DFT results

Formula; Space group; Case; Functional; Remark; Result
hydrolysis of the Si–H bond of SiH₂(OH)-H in water; -; in neat water with 3 additional explicit waters, associative route; PBE0-D3(BJ)/SMD//B3LYP-D4; "this method missed its lab check; the change with temperature is unreliable"; "per-bond log10 TST rate (rate in s⁻¹) in water alone at T = 80 °C -2.4; per-bond log10 TST rate (rate in s⁻¹) in water alone at T = 160 °C -1.1"
hydroxylated α-Al₂O₃(0001) slab carrying 5.1 terminal OH and 5.1 bridging OH groups per square nanometre; -; reaction O-H* + GaMe3 → O-GaMe2* + CH4 (first ligand exchange), in-plane supercell area of 1.37 nm²; r²SCAN+rVV10; -; "TS bond length of the new H-C bond 1.44 angstrom; TS bond length of the new Ga-O bond 2.07 angstrom; TS bond length of the scissile O-H bond 1.26 angstrom; TS bond length of the scissile Ga-C bond 2.14 angstrom; lower limit on νi of the TS imaginary mode 1219 cm⁻¹"
Ga vacancy near the GaN(0001)/Al₂O₃ interface; -; 3.4 Å inside GaN from interface 1, Al₂O₃/GaN on the (0001) Ga face; HSE06; "one site in one model; shallow levels aren't counted; the defect moves or rebonds away from this site; includes a wider rearrangement of the stack"; "equilibrium charge state with EF = E_VBM of GaN 4 e; most stable defect charge when the Fermi energy is at the bottom of the GaN conduction band -3 e"
gas-phase reaction Ir(Me-amd)(CO)₂ + OH → Ir(CH₃NC(CH₂)NCH₃)(CO)₂ + H₂O; -; Me-amd: N,N'-dimethylacetamidinate; transition-state theory with Eckart tunneling on PW6B95-D3(BJ)//ωB97X-D3(BJ); "not checked against measurements; overstated, as the saddle lies below the reactants"; "log10 k_HPL at 100 °C (k in cm³/molecule/s) -13.2; log10 k_HPL at 200 °C (k in cm³/molecule/s) -13.4; log10 k_HPL at 300 °C (k in cm³/molecule/s) -13.6; log10 k_HPL at 400 °C (k in cm³/molecule/s) -13.6"
rhombohedral LaAlO3; R-3c; Hf on Al's site next to Si on Al's site, charge +2, C1 symmetry; RPBE at r²SCAN's lattice; -; mean Si–O distance (defect Si to 6 O neighbours) 1.811 angstrom
reaction Co(iPr-amd)2* → Co(iPr-amd)* + iPr-amd* on Co/Si-terminated CoSi(100) precovered with 10.2 H per nm²; -; 1.56 nm² cell, iPr-amd: N,N'-diisopropylacetamidinate; r²SCAN+rVV10//rev-vdW-DF2; "the same calculation in rev-vdW-DF2 missed its lab check on clean surfaces' barriers; the energy of spin polarization is rev-vdW-DF2's; the clean surface was searched harder than the layer; only an estimate, as no saddle converged; the slab's lower magnetic state isn't used; may be bound too weakly, as this method favours another spin; the clean surface's value is doubtful; it binds differently on the clean surface"; ΔΔE_TS (covered − clean, each vs. gas phase) 2.35 eV
amorphous gallium-zinc oxide (1:1 Ga:Zn); -; "Ga atom (with a share of the trapped electrons; neighbours O at 1.88, 1.91 and 2.00 Å; nearest metal Zn at 2.38 Å; 1.34 Å from the defect) at an O vacancy with one H 4.0 Å away (charge -1; as H on metal; the missing O was bonded to 2 Ga and 2 Zn; the metals nearest to the vacant site are Ga at 1.3 Å, Zn at 1.8 Å, Zn at 2.1 Å, Zn at 3.2 Å and Zn at 3.4 Å)"; LAK ΔSCF on r²SCAN geometries; "not checked against measurements; a learned potential made the glass; metals trap two of the electrons; without the cell's charged background, about 0.2 eV higher per unit of positive charge"; XPS chemical shift ΔEb of the Ga 2p level relative to its mean in the defect-free film -1.00 eV
Si dangling bond back-bonded to three O atoms near the interface of SiO₂ on Si₀.₅Ge₀.₅(001) strained to Si; -; 3.6 Å into the amorphous SiO2 from interface 2, total charge 0, reaction: Si-F + H2O → Si-OH + HF; HISS; "one path at one site in one model; the products have a lower arrangement; not checked against measurements"; energy of the final state with respect to the neutral passivated site alone and a free H₂O molecule 0.58 eV